With r2SCAN with HSE06 band edges, we obtain for Ba on La's site in Ba2LaTaO6 [C2/m] (in the growth that favours it most) a defect formation energy of the 0 charge state for E$_F$ at the valence band edge of 1.21 eV and a defect formation energy of the -1 charge state for E$_F$ at the valence band edge of 2.19 eV. Calculations on tantalum-site tungsten in orthorhombic Ta$_3$LaO$_9$ [No. 62] (Wyck. 4a, frac. coords. 0 0 0, most defect-favoring growth limit) with r2SCAN with HSE06 band edges (remark: further charges may be stable) yield a defect formation energy of the +1 charge state for E$_F$ at the valence band edge of -2.82 eV, a defect formation energy of the 0 charge state for E$_F$ at the valence band edge of 0.46 eV, a defect formation energy of the -1 charge state for E$_F$ at the valence band edge of 4.09 eV and a defect formation energy of the -2 charge state for E$_F$ at the valence band edge of 8.17 eV. With r2SCAN+rVV10 with HSE06 band edges, we obtain for interstitial Sb in hexagonal antiperovskite Ba3SbN [P63/mmc] (in the growth that favours it most) a defect formation energy of the +3 charge state for E$_F$ at the valence band edge of 2.92 eV and a defect formation energy of the +2 charge state for E$_F$ at the valence band edge of 2.83 eV. With r2SCAN with HSE06 band edges, we obtain for tantalum-site tungsten in triclinic TaBi$_3$O$_7$ [No. 2] (1b lattice site, (x, y, z) = (0, 0, 0.5), growth limit where this defect forms most easily) (remark: further charges may be stable) a defect formation energy of the +1 charge state for E$_F$ at the valence band edge of -1.86 eV and a defect formation energy of the 0 charge state for E$_F$ at the valence band edge of 1.01 eV. With r2SCAN with HSE06 band edges, we obtain for antisite lanthanum on the niobium sublattice in rhombohedral NbLaCa$_2$O$_6$ [No. 146] (in the growth regime where the defect forms most readily) (remark: further charges may be stable) a defect formation energy of the -1 charge state for E$_F$ at the valence band edge of 4.49 eV and a defect formation energy of the -2 charge state for E$_F$ at the valence band edge of 5.82 eV. With r2SCAN with HSE06 band edges, we obtain for V on Zn's site in ZnInGaO4 [R3m] (in the growth that favours it most) (remark: further charges may be stable) a defect formation energy of the +3 charge state for E$_F$ at the valence band edge of -7.03 eV, a defect formation energy of the +2 charge state for E$_F$ at the valence band edge of -5.08 eV and a defect formation energy of the +1 charge state for E$_F$ at the valence band edge of -2.69 eV. Calculations on an yttrium-site vacancy in orthorhombic YLaO$_3$ [No. 62] (in the growth regime where the defect forms most readily) with r2SCAN with HSE06 band edges yield a defect formation energy of the +3 charge state for E$_F$ at the valence band edge of 2.58 eV, a defect formation energy of the +2 charge state for E$_F$ at the valence band edge of 3.34 eV, a defect formation energy of the +1 charge state for E$_F$ at the valence band edge of 4.25 eV, a defect formation energy of the 0 charge state for E$_F$ at the valence band edge of 5.60 eV, a defect formation energy of the -1 charge state for E$_F$ at the valence band edge of 6.99 eV and a defect formation energy of the -3 charge state for E$_F$ at the valence band edge of 9.29 eV. With r2SCAN with HSE06 band edges, we obtain for a tungsten-site vacancy in monoclinic WO$_3$ [No. 14] (in the growth regime where the defect forms most readily) a defect formation energy of the -1 charge state for E$_F$ at the valence band edge of 9.59 eV, a defect formation energy of the -2 charge state for E$_F$ at the valence band edge of 10.84 eV, a defect formation energy of the -3 charge state for E$_F$ at the valence band edge of 13.79 eV, a defect formation energy of the -4 charge state for E$_F$ at the valence band edge of 16.44 eV and a defect formation energy of the -6 charge state for E$_F$ at the valence band edge of 20.57 eV.